Calculated properties

According to RPBE on r2SCAN+rVV10 geometries, a ferroelectric Pca2_1 HfO₂(001) film sandwiched between Mo(110) electrodes under short-circuit conditions (8 cation planes thick, bcc Mo strained to fit the film, abrupt single-domain model, polarization counted from cubic fluorite, with 1 O added for each outermost cation at its top interface, polarized away from the top interface) (remark: not checked against measurements; an energy is sensitive to the k-mesh; includes any change in the interface's reconstruction) has an excess-oxygen formation energy at the initially stoichiometric interface (uncorrected, chemical potential set by O₂ at 0 K) of -3.20 eV per O added.

At the r2SCAN+rVV10 level, a C atom (in CH3; bonded to 3 H, and to Si of the surface) of reacted AlMe3 (split into C2H6AlCl (with Cl from the slab, with no bond to the surface) and CH3 (on Si)) on (101)-oriented α-cristobalite SiO₂ with 4.9 × 10¹⁴ surface Cl atoms/cm² (at a coverage of 0.61/nm²) (remark: other products may be lower) shows a C–H bond length of 1.09 Å, a C–Si bond length to the surface of 1.83 Å and a height h above the top non-H atom of the adsorbate-free slab of -0.6 Å.

At the HSE06-D3(BJ)//r2SCAN+rVV10 level, the etch step (*C)3Si• + C2F6(g) → (*C)3SiF + CF3(CF2)(g) (the dangling bond taking F from C2F6) on 4H-SiC(0001) slab whose top-layer Si atoms are each capped with a single H (A_cell = 0.98 nm²) (remark: this method missed its lab check on barriers; on the hexagonally stacked one of this polytype's two terraces; semilocal DFT tends to lower or remove radicals' barriers) shows a barrier height ΔE‡ above the adsorbed pre-reaction complex of 1.14 eV, an E(TS) − E(separated reactants) of 0.94 eV, an E(TS) − E(adsorbed products) of 2.41 eV and an effective barrier (largest energy rise from an earlier to a later state along the pathway, including desorption) of 1.14 eV.

According to r2SCAN with half a core hole, an O atom (neighbours Zn at 1.93 Å (which has 4 O), Zn at 1.96 Å (4 O), In at 2.16 Å (6 O), Zn at 2.28 Å (5 O); 3.98 Å from the defect) at an O vacancy (charge 0; the missing O was bonded to 1 In and 3 Zn; nearest metals Zn at 1.5 Å, Zn at 1.7 Å, Zn at 1.8 Å, In at 2.8 Å and In at 2.9 Å) in amorphous In-Zn mixed oxide with a molar In-to-Zn ratio of 1:2 (remark: such values missed their lab check; a learned potential made the glass) has an O K-edge NEXAFS onset shift referenced to the same atom without the defect of -0.25 eV and a shift in the center of gravity of the O K-edge absorption relative to the same atom without the defect of 0.14 eV.

According to PBEsol ΔSCF on r2SCAN geometries, an O atom (bonded to 2 Zr at 2.02 to 2.20 Å and 1 W at 2.09 Å; 2.4 Å from the defect's centre; 1.8 Å into the orthorhombic Hf0.5Zr0.5O2 from the electrode's outer plane that the polarization points towards) at F on O's site (2.4 Å into the orthorhombic Hf0.5Zr0.5O2 from the electrode's outer plane that the polarization points towards) in a stack of orthorhombic Hf0.5Zr0.5O2 between W(001) electrodes with 6.0 more O per nm² (remark: atoms' shifts narrowly missed their lab check; one small model of the interface; the stack has a lower, rebuilt form; the oxide's binding energies are probably too high) has a Fermi-level-referenced O 1s binding energy (calibrated with one measured line) of 530.45 eV.

According to r2SCAN meta-GGA, the Co_Si defect in ZrSi₂ (zirconium disilicide) (Cmcm) (lowest-energy inequivalent site) has a Bader charge on Co of -0.95 e, a Co site moment, m(Co) of 1.11 μB, a relaxation volume ΔV_rel of -0.1 Å^3, a minimum Co-Si distance of 2.22 Å and a minimum Co-Zr distance of 2.76 Å.

At the RPBE//rev-vdW-DF2 level, the reaction CO2* → CO* + O* on Si/Ti-terminated Ti5Si3(0001) (remark: the program warned about an electronic state; the saddle is mainly another motion than the bond's breaking) shows a forward barrier Ea,fwd, referenced to the adsorbed reactant of 0.79 eV and an apparent activation energy relative to the gas-phase reactant of -0.67 eV.

According to GGA-PBEsol, Pca2₁ Hf₀.₅Zr₀.₅O₂ with Y on 3.12% and P on 3.12% of the cation sites (unstressed, disorder represented by a single Hf₁₅Zr₁₅YPO₆₄ quasirandom cell) (remark: not checked against measurements) has a Hill average of the bulk modulus, KH of 199 GPa and a shear modulus (Voigt–Reuss–Hill average) of 96 GPa.

According to r2SCAN meta-GGA, the Ba_Ga defect in Ga₇AlAs₈ (F4̄3m) (ordered alloy, 24g site, 4 As neighbours at a mean 2.46 Å) has a number of unpaired spins in charge state +1 of 0.0, a number of unpaired spins in charge state 0 of 1, a number of unpaired spins in charge state -1 of 0.0 and a local magnetic moment on the Ba atom in charge state 0, within its PAW sphere of 0.04 μB.

According to binary-encounter-Bethe (BEB) theory on G0W0 levels//ωB97X-D3(BJ), gaseous SbOF2 (name: difluorooxoantimony) (remark: not checked against measurements) has an electron energy at the ionization cross section maximum of 97 eV.

According to r2SCAN+rVV10, the (-201) surface of θ (C2/m) Al2O3 (Δμw = -1.5 eV relative to an isolated H2O molecule at 0 K, most stable of the terminations sampled) (remark: not checked against measurements) has an adsorbed water coverage of 4.9 H2O per nm².

According to r2SCAN+rVV10, the band of the Rh-O stretch of O bonded to C and Rh (one mode per cell) at the reacting site after the step CoCp(CO)2 → Co(C5H5)(CO)* + CO* on bare Rh(111) (1.0 nm² cell) (remark: the product may have lower forms) has a mean length of the bonds involved in the stretch of 2.185 Å, a longitudinal Cartesian force constant between the bonded atoms of 4.3 eV/Å² and a weight of the assigned motion in the band of 73 %.